We ran r2SCAN + SOC on cubic MnCoRuZn in F4̄3m, #216 and found that its magnetic anisotropy constant K is -1.72 MJ/m³ and its magnetocrystalline anisotropy (MCA) is -0.27 meV per magnetic atom.